Calculated properties

Within r²SCAN, Hf₇Cu₄S₁₆ (R3m) is found to have a gap slope with pressure of -34.4 meV/GPa, a calculated gap slope with log volume of 2.38 eV, a calculated least direct gap slope with log volume of 2.38 eV and a hydrostatic bulk modulus of 69.2 GPa. Within r²SCAN, K3LiRhO4 (C2/c) is found to have a mean Bader basin volume (K) of 19.2 Å³, a mean Bader basin volume (Li) of 2.8 Å³, a mean Bader basin volume (Rh) of 17.9 Å³ and a mean Bader basin volume (O) of 16.6 Å³. Within r²SCAN, AlZn₂PtY (Imm2) is found to have a colour CIELAB (L*) of 80, a colour CIELAB (a*) of 11, a colour CIELAB (b*) of 9 and a colour CIELAB (C*) of 14. Within r2SCAN+rVV10, MnCuNaTe₂ (P3m1) is found to have a nearest neighbours (Mn–Te) of 2.63 Å, a nearest neighbours (Cu–Te) of 2.68 Å and a nearest neighbours (Na–Te) of 3.12 Å. Within r²SCAN, InYLi₂S₄ (P2/m) is found to have a distance to the next valence band of 0.01 eV. Within r²SCAN, Sc2IrSi2 (P4/mbm) is found to have an interband ε2 (3 eV) of 17 and an interband ε2 (5 eV) of 9.6. Within r2SCAN+rVV10, C₁₄H₁₀N₆ (P-1) is found to have an elastic constant (C44) of 5.5 GPa, an elastic constant (C55) of 4.3 GPa, an elastic constant (C66) of 8.1 GPa, an elastic constant (C14) of 0.9 GPa, an elastic constant (C15) of -1.6 GPa and an elastic constant (C16) of 0.3 GPa. Pt₇Pd₂Ca₃ (R-3m) was studied in r²SCAN, where its elastic constant (C11) equals 257 GPa, its elastic constant (C12) equals 114 GPa, its elastic constant (C13) equals 98.1 GPa, its elastic constant (C33) equals 272 GPa, its elastic constant (C44) equals 50.1 GPa and its elastic constant (C14) equals 9.3 GPa. Within r²SCAN, K₂Te₂O₅ (P2₁/c) is found to have an energy of formation of -1.5 eV per atom. Within HSE06, BiSn₂Au₄Sb (I4/mmm) is found to have a calculated band gap of 0.0 eV. Within r²SCAN, the 155Gd nuclear gamma resonance (NGR) spectrum of CaC2-type GdC₂ is found to have an isomer shift against a source in SmPd3 (Gd) of 0.61 mm/s, a quadrupole coupling (Gd) of -10.57 mm/s, a field gradient Vzz (Gd) of -24.0 ×10²¹ V/m² and a field gradient's asymmetry (Gd) of 0.00. Within r²SCAN, NaBaNdGe3O9 (P212121) is found to have a mean electron mass of 0.45 electron masses.